DFT results

Formula	Symmetry	System	Functional	Remark	Result
ScPt₂Zn	I-4m2	neutral Pt-on-Sc antisite (PtSc), periodic cell with 36 atoms	SOGGA	-	electronic DOS in a window of about ±0.4 eV centered on the Fermi energy 0.413 states/eV per atom
anti-ThCr2Si2-type La₂BiO₂	-	Mg substitutional on Bi (MgBi), x_Mg = 20%	rev-vdW-DF2	-	electronic DOS in a window of about ±0.4 eV centered on the Fermi energy 0.229 states/eV per atom
In₂BPAs₂	Imm2	-	MN15-L	-	electronic DOS in a window of about ±0.4 eV centered on the Fermi energy 0.045 states/eV per atom
MnPd₁₄Ga	P4/mmm	neutral H at an interstitial site (Hᵢ), periodic cell with 32 atoms	HSE12s	-	electronic DOS in a window of about ±0.4 eV centered on the Fermi energy 0.418 states/eV per atom; near-EF spin polarization -44.10 %; M_tot per cell 16.71 μ_B; highest spin magnetic moment among all atomic sites 4.537 μ_B
L12 TaRh3	Pm-3m	Nb substituting for Rh, 1 in 24	optB88-vdW	-	electronic DOS in a window of about ±0.4 eV centered on the Fermi energy 0.631 states/eV per atom
(11-20) BaPtBi surface	P6₃/mmc	9.4 Å slab	r²SCAN	-	electronic DOS in a window of about ±0.4 eV centered on the Fermi energy 0.758 states/eV per atom
Sc₅Pd₂As	Fmmm	-	vdW-DF-cx	-	electronic DOS in a window of about ±0.4 eV centered on the Fermi energy 0.970 states/eV per atom
marcasite-type ruthenium dinitride	-	-	r²SCAN	-	electronic DOS in a window of about ±0.4 eV centered on the Fermi energy 0.446 states/eV per atom
Sr2CaAu4Ga3	P-4m2	neutral Sr vacancy, 30-atom cell	GGA-PBEsol	-	electronic DOS in a window of about ±0.4 eV centered on the Fermi energy 0.482 states/eV per atom
YGa₆	P4/nbm	neutral Ga self-interstitial (Gaᵢ), periodic cell with 28 atoms	HSE	-	electronic DOS in a window of about ±0.4 eV centered on the Fermi energy 0.202 states/eV per atom
delta-Pd₂Al₃	-	Nb substitutional on Pd (NbPd), 1 of 18 replaced	BLYP	-	electronic DOS in a window of about ±0.4 eV centered on the Fermi energy 0.325 states/eV per atom
Sr₂YRh₄Sb₃	P-4m2	neutral Sr self-interstitial (Srᵢ), periodic cell with 30 atoms	r²SCAN	doubtful: the average over energy may be far from the value at the Fermi level itself, and can even change the other way	electronic DOS in a window of about ±0.4 eV centered on the Fermi energy 0.545 states/eV per atom
CaCu2Zn9	P6/mmm	neutral Zn vacancy (8-fold site), 36-atom cell	HSE	-	electronic DOS in a window of about ±0.4 eV centered on the Fermi energy 0.238 states/eV per atom
WAs₂ (tungsten diarsenide)	C2/m	Sn substitutional on W (SnW), x_Sn = 25%	MS-PBEl	-	electronic DOS in a window of about ±0.4 eV centered on the Fermi energy 0.396 states/eV per atom
Mg6ZnIn2	P-62m	-	rev-vdW-DF2	-	electronic DOS in a window of about ±0.4 eV centered on the Fermi energy 0.377 states/eV per atom
AuAg14Zn	Amm2	neutral Ag vacancy (site 5 of 7), 32-atom cell	GGA-PBEsol	-	electronic DOS in a window of about ±0.4 eV centered on the Fermi energy 0.244 states/eV per atom
6H-barium ruthenate	P6₃/mmc	Sn substitutional on Ru (SnRu) (site 2 of 2), 1 of 6 replaced	GGA-PBEsol	-	electronic DOS in a window of about ±0.4 eV centered on the Fermi energy 0.618 states/eV per atom
L12 TiPt3	Pm-3m	Be substituting for Pt, 1 in 24	LDA	-	electronic DOS in a window of about ±0.4 eV centered on the Fermi energy 0.940 states/eV per atom
Heusler FeCo2Ge	Fm-3m	Pb substituting for Ge, 25% Pb	WC	-	electronic DOS in a window of about ±0.4 eV centered on the Fermi energy 1.105 states/eV per atom; near-EF spin polarization -64.66 %; M_tot per cell 21.38 μ_B; highest spin magnetic moment among all atomic sites 2.809 μ_B
HfFePd₆	P4/mmm	neutral vacant Pd site (VPd) (next to 4 Hf and 8 Pd), periodic cell with 32 atoms	LDA	-	electronic DOS in a window of about ±0.4 eV centered on the Fermi energy 0.726 states/eV per atom; near-EF spin polarization -35.42 %; M_tot per cell 16.93 μ_B; highest spin magnetic moment among all atomic sites 3.318 μ_B
La3PdAl3Si2	P31m	neutral Al-on-Si antisite, 27-atom cell	OFR2	-	electronic DOS in a window of about ±0.4 eV centered on the Fermi energy 0.488 states/eV per atom
Sn3Ge7	Imm2	-	r²SCAN+SOC	-	electronic DOS in a window of about ±0.4 eV centered on the Fermi energy 0.066 states/eV per atom
Cu₂In	Fd-3m	-	vdW-DF2	doubtful	electronic DOS in a window of about ±0.4 eV centered on the Fermi energy 0.284 states/eV per atom
HfTiN	P3m1	S substitutional on N (SN), 1 of 9 replaced	HSEsol	-	electronic DOS in a window of about ±0.4 eV centered on the Fermi energy 0.445 states/eV per atom